Calculated properties

C15H11Cl2NOS (P-1) by r2SCAN+rVV10 -> C 2p electron count per atom (filled states) 2.7, occupied C 2p band center relative to the valence band maximum -5.10 eV, H 1s electron count per atom (filled states) 0.7, occupied H 1s band center relative to the valence band maximum -5.94 eV, O 2p electron count per atom (filled states) 4.6, occupied O 2p band center relative to the valence band maximum -3.47 eV
intermetallic Ca3Mg2Pd3 (P6_3/mcm) by r2SCAN -> Pd 4d electron count per atom (filled states) 9.7, band center ε_4d − EF of occupied Pd states -2.86 eV
C9H13F6N2O2PRu (P1) by r2SCAN+rVV10 -> C 2p electron count per atom (filled states) 2.8, occupied C 2p band center relative to the valence band maximum -5.47 eV, P 3p electron count per atom (filled states) 0.8, occupied P 3p band center relative to the valence band maximum -8.51 eV, O 2p electron count per atom (filled states) 4.7, occupied O 2p band center relative to the valence band maximum -3.76 eV
intermetallic Mg5Rh2AgIn2 (P4/mbm) by r2SCAN -> Rh 4d electron count per atom (filled states) 8.8, band center ε_4d − EF of occupied Rh states -2.43 eV, Ag 4d electron count per atom (filled states) 9.9, band center ε_4d − EF of occupied Ag states -5.31 eV, In 5s electron count per atom (filled states) 1.5, band center ε_5s − EF of occupied In states -5.92 eV
aluminum rhodium neptunium oxide (AlRhNpO6) (P4_2nm) by r2SCAN+U -> Al 3p electron count per atom (filled states) 0.6, occupied Al 3p band center relative to the valence band maximum -5.22 eV, Rh 4d electron count per atom (filled states) 7.2, occupied Rh 4d band center relative to the valence band maximum -2.46 eV, Np 6d electron count per atom (filled states) 1.6, occupied Np 6d band center relative to the valence band maximum -4.92 eV
yttrium scandium copper silicide (YScCu2Si2) (P-3m1) by r2SCAN -> Y 4d electron count per atom (filled states) 2.1, band center ε_4d − EF of occupied Y states -2.67 eV, Sc 3d electron count per atom (filled states) 1.9, band center ε_3d − EF of occupied Sc states -2.47 eV, Cu 3d electron count per atom (filled states) 9.7, band center ε_3d − EF of occupied Cu states -3.74 eV
bismuth orthoborate (BiBO3) (P2_1/c) by r2SCAN -> O 2p electron count per atom (filled states) 5.0, occupied O 2p band center relative to the valence band maximum -3.41 eV
Ti3Ta2Mo (P-1) by r2SCAN -> Ti 3d electron count per atom (filled states) 2.9, band center ε_3d − EF of occupied Ti states -1.31 eV, Ta 5d electron count per atom (filled states) 4.1, band center ε_5d − EF of occupied Ta states -1.71 eV, Mo 4d electron count per atom (filled states) 5.5, band center ε_4d − EF of occupied Mo states -1.88 eV
YPtAu2 (Cmcm) by r2SCAN -> Y 4d electron count per atom (filled states) 2.0, band center ε_4d − EF of occupied Y states -3.15 eV, Pt 5d electron count per atom (filled states) 9.2, band center ε_5d − EF of occupied Pt states -3.03 eV, Au 5d electron count per atom (filled states) 9.7, band center ε_5d − EF of occupied Au states -4.55 eV
RaGd2Si3O10 (P21/m) by r2SCAN -> O 2p electron count per atom (filled states) 5.1, occupied O 2p band center relative to the valence band maximum -2.28 eV
strontium nickel zirconium nitride (SrNiZr2N4) (Cmcm) by r2SCAN -> Ni 3d electron count per atom (filled states) 8.4, band center ε_3d − EF of occupied Ni states -3.01 eV, Zr 4d electron count per atom (filled states) 2.2, band center ε_4d − EF of occupied Zr states -3.84 eV, N 2p electron count per atom (filled states) 4.3, band center ε_2p − EF of occupied N states -3.60 eV
B2F8InNa (P-3) by r2SCAN -> F 2p electron count per atom (filled states) 5.5, occupied F 2p band center relative to the valence band maximum -4.25 eV
La4Ga (P-421c) by r2SCAN -> Ga 4p electron count per atom (filled states) 2.1, band center ε_4p − EF of occupied Ga states -1.24 eV
calcium lead osmium oxide (Ca2PbOsO6) (R3) by r2SCAN -> O 2p electron count per atom (filled states) 5.0, band center ε_2p − EF of occupied O states -3.66 eV
GaGeN2V4 (P-6m2) by r2SCAN -> V 3d electron count per atom (filled states) 3.8, band center ε_3d − EF of occupied V states -2.60 eV, Ga 4s electron count per atom (filled states) 1.2, band center ε_4s − EF of occupied Ga states -6.60 eV, Ga 4p electron count per atom (filled states) 2.3, band center ε_4p − EF of occupied Ga states -3.38 eV
magnesium indium chloride (MgInCl3) (Pnma) by r2SCAN+rVV10 -> In 5s electron count per atom (filled states) 1.9, occupied In 5s band center relative to the valence band maximum -2.09 eV, In 5p electron count per atom (filled states) 0.8, Cl 3p electron count per atom (filled states) 5.6, occupied Cl 3p band center relative to the valence band maximum -3.13 eV
Br2I2PdRb2 (Pmm2) by r2SCAN+rVV10 -> Rb 4p electron count per atom (filled states) 6.0, occupied Rb 4p band center relative to the valence band maximum -9.87 eV, Pd 4d electron count per atom (filled states) 9.1, occupied Pd 4d band center relative to the valence band maximum -1.61 eV, I 5p electron count per atom (filled states) 5.4, occupied I 5p band center relative to the valence band maximum -1.49 eV
lanthanum aluminate (LaAlO3) (P2_1/c) by r2SCAN -> O 2p electron count per atom (filled states) 5.0, occupied O 2p band center relative to the valence band maximum -1.52 eV
barium nickel tantalum oxide (Ba2NiTaO6) (Fm-3m) by r2SCAN+U -> Ba 5p electron count per atom (filled states) 5.9, band center ε_5p − EF of occupied Ba states -10.10 eV, Ni 3d electron count per atom (filled states) 8.1, band center ε_3d − EF of occupied Ni states -3.17 eV, Ta 5d electron count per atom (filled states) 2.5, band center ε_5d − EF of occupied Ta states -3.43 eV
zirconium titanium silicide (ZrTiSi) (P4/nmm) by r2SCAN -> Zr 4d electron count per atom (filled states) 3.1, band center ε_4d − EF of occupied Zr states -1.73 eV, Ti 3d electron count per atom (filled states) 3.0, band center ε_3d − EF of occupied Ti states -1.45 eV, Si 3p electron count per atom (filled states) 3.2, band center ε_3p − EF of occupied Si states -2.68 eV
C27H29NO6S (P1) by r2SCAN+rVV10 -> C 2p electron count per atom (filled states) 2.8, occupied C 2p band center relative to the valence band maximum -4.94 eV, H 1s electron count per atom (filled states) 0.7, occupied H 1s band center relative to the valence band maximum -5.58 eV, O 2p electron count per atom (filled states) 4.5, occupied O 2p band center relative to the valence band maximum -3.79 eV
Ba2Nb2O10Te (Pbca) by r2SCAN -> Te 5p electron count per atom (filled states) 1.2, occupied Te 5p band center relative to the valence band maximum -5.01 eV, O 2p electron count per atom (filled states) 5.0, occupied O 2p band center relative to the valence band maximum -1.80 eV
rubidium strontium thorium oxide (Rb2SrThO4) (P2/m) by r2SCAN -> Rb 4p electron count per atom (filled states) 5.9, occupied Rb 4p band center relative to the valence band maximum -10.43 eV, Th 6d electron count per atom (filled states) 1.5, occupied Th 6d band center relative to the valence band maximum -2.03 eV, Th 5f electron count per atom (filled states) 0.7, occupied Th 5f band center relative to the valence band maximum -1.04 eV
Cs2CuICl6 (I4/mmm) by r2SCAN+rVV10 -> Cl 3p electron count per atom (filled states) 5.5, occupied Cl 3p band center relative to the valence band maximum -2.42 eV
calcium magnesium protactinium nitride (Ca3MgPa2N6) (C2/m) by r2SCAN -> Pa 6d electron count per atom (filled states) 2.1, occupied Pa 6d band center relative to the valence band maximum -2.76 eV, Pa 5f electron count per atom (filled states) 1.6, occupied Pa 5f band center relative to the valence band maximum -1.49 eV, N 2p electron count per atom (filled states) 4.3, occupied N 2p band center relative to the valence band maximum -1.80 eV
BCsNpS4 (P2_1/m) by r2SCAN -> S 3p electron count per atom (filled states) 4.5, occupied S 3p band center relative to the valence band maximum -2.40 eV
SrCaZnSbP (Cmc21) by r2SCAN+rVV10 -> P 3p electron count per atom (filled states) 4.9, occupied P 3p band center relative to the valence band maximum -2.19 eV
CHf4KN4 (R-3m) by r2SCAN -> N 2p electron count per atom (filled states) 4.2, band center ε_2p − EF of occupied N states -4.24 eV
MnPd4Pt4 (I4/mmm) by r2SCAN -> Mn 3d electron count per atom (filled states) 5.5, band center ε_3d − EF of occupied Mn states -2.71 eV, Pd 4d electron count per atom (filled states) 9.3, band center ε_4d − EF of occupied Pd states -2.77 eV, Pt 5d electron count per atom (filled states) 9.0, band center ε_5d − EF of occupied Pt states -3.11 eV
copper gold telluride (CuAu2Te4) (C2/m) by r2SCAN -> Te 5p electron count per atom (filled states) 4.3, band center ε_5p − EF of occupied Te states -3.48 eV
silver scandium aluminum selenide (Ag3Sc3AlSe8) (R-3m) by r2SCAN -> Ag 4d electron count per atom (filled states) 9.8, band center ε_4d − EF of occupied Ag states -3.22 eV, Sc 3d electron count per atom (filled states) 1.6, Al 3p electron count per atom (filled states) 1.8, Se 4p electron count per atom (filled states) 4.8, band center ε_4p − EF of occupied Se states -2.41 eV
Ti2PdPtCu2Al2 (P-4m2) by r2SCAN -> Cu 3d electron count per atom (filled states) 9.7, band center ε_3d − EF of occupied Cu states -3.38 eV, Al 3p electron count per atom (filled states) 2.7, band center ε_3p − EF of occupied Al states -3.51 eV